Within vdW-DF2, MoF6/Cu(100), clean surface (not dissociated, surface concentration 0.99E14 cm-2) is found to have a shortest F-Cu bond length between adsorbate and surface of 2.12 Å.